Calculated properties

Formula  Case  Theory  Remark  Ionization energy [eV]
Al$_2$SeS  two-dimensional crystal  hybrid DFT (HSE06)  -  6.55
MoWTe$_4$  two-dimensional crystal  DFT-PBE  -  4.78
GeSe  two-dimensional crystal, in-plane ε$_{xx}$ = ε$_{yy}$ = +3%  DFT-PBE  -  4.94
SnGeS$_4$  two-dimensional crystal  HSE06+D3(BJ)  -  7.07
SnS$_2$  two-dimensional crystal, in-plane ε$_{xx}$ = ε$_{yy}$ = +3%  DFT (LDA)  -  7.10
Sn$_2$TiS$_6$  two-dimensional crystal  WC  -  6.44
GaInS$_2$  two-dimensional crystal, cell parameters taken from InGaSe$_2$  DFT (r2SCAN)  doubtful  6.41
SnSSe  two-dimensional crystal, cell parameters taken from TiSSe  DFT-PBEsol  doubtful  4.66
GeBi$_2$Te$_4$  two-dimensional crystal, in-plane ε$_{xx}$ = ε$_{yy}$ = -1.6%  HSE06@PBE  doubtful  5.19
GaS  two-dimensional crystal  HSE06@PBE  -  6.77
CdCl2  sheet  r²SCAN+rVV10  -  8.31
HgI$_2$  two-dimensional crystal  DFT-PBEsol  -  6.15
Bi$_3$SbSe$_3$Te$_3$  two-dimensional crystal  hybrid DFT (HSE06)  -  5.70
TiS2  sheet  DFT-PBE  -  5.76
TiZrS$_2$Se$_2$  two-dimensional crystal, uniaxial ε = +2% along the shortest lattice translation  DFT (r2SCAN)  doubtful  5.90
HfTiS$_2$Se$_2$  two-dimensional crystal  DFT (r2SCAN)  -  5.83
Bi2Se2Te  sheet  PBE+D3(BJ)  -  5.88
Mo$_2$ZrO$_8$  two-dimensional crystal, +1.6% in-plane uniaxial strain perpendicular to the shortest lattice vector  DFT-PBEsol  -  8.81
GaIn$_4$AlS$_6$  two-dimensional crystal  DFT-PBE  doubtful  6.19
WMoSe4  sheet, +2.25% uniaxial strain in its plane, at right angles to a shortest lattice vector  DFT-PBE  -  5.27
BiSbSe3  sheet, -1% uniaxial strain along a shortest lattice vector  DFT-PBEsol  -  5.57
ZrSnS$_4$  two-dimensional crystal  DFT-PBE  -  6.52
BiSbSeTe$_2$  two-dimensional crystal, +3.2% in-plane uniaxial strain perpendicular to the shortest lattice vector  RPBE+D3  doubtful  5.19
Bi5SbTe9  sheet, +0.5% biaxial strain in its plane  DFT-PBEsol  -  5.29